compound; space group; functional; remark; result
tetragonal AuCd2InSe4; I-42m; GGA-PBEsol; -; "density 6.390 g/cm³; mean distance to the nearest neighbour 2.602 Å; lattice constant a 6.066 Å; lattice constant c 12.04 Å; mean distance from the Au site to its 4 nearest neighbours 2.584 Å"
In2S2Te; Immm; r²SCAN; -; "density 5.107 g/cm³; mean distance to the nearest neighbour 2.661 Å; lattice constant a 3.916 Å; lattice constant b 5.405 Å; lattice constant c 12.94 Å; mean distance from the In site to its 6 nearest neighbours 2.757 Å"
rhombohedral Mg2CdSn2S5; R3m; r²SCAN; -; "density 4.431 g/cm³; mean distance to the nearest neighbour 2.731 Å; lattice constant a 3.873 Å; lattice constant c 48.36 Å; mean distance from the Mg site to its 6 nearest neighbours 2.661 Å"
cubic Mn6FeGaO2; Fm-3m; GGA-PBEsol; doubtful: the run may have ended in a false, metastable or unconverged electronic or spin state; "density 7.145 g/cm³; mean distance to the nearest neighbour 2.079 Å; lattice constant a 7.679 Å; mean distance from the O site to its 6 nearest neighbours 1.920 Å"
CsNa2TaSe3O; Cm; HSE; -; "density 4.259 g/cm³; mean distance to the nearest neighbour 2.364 Å; lattice constant a 9.401 Å; lattice constant b 10.40 Å; lattice constant c 6.119 Å; β of the conventional cell 127.0 °"
orthorhombic MgZr4N5; Immm; r²SCAN; -; "density 6.476 g/cm³; mean distance to the nearest neighbour 2.266 Å; lattice constant a 3.225 Å; lattice constant b 4.538 Å; lattice constant c 16.09 Å; mean distance from the Zr site to its 6 nearest neighbours 2.276 Å"
rhombohedral La3Co7Pd2; R-3m; r²SCAN; -; "density 8.687 g/cm³; mean distance to the nearest neighbour 2.640 Å; lattice constant a 5.032 Å; lattice constant c 27.25 Å; mean distance from the Co site to its first shell of neighbours 2.603 Å"
Ca2GeSe4; P21/m; HSE; -; "density 4.208 g/cm³; mean distance to the nearest neighbour 2.523 Å; lattice constant a 6.870 Å; lattice constant b 7.015 Å; lattice constant c 8.029 Å; β of the conventional cell 107.1 °"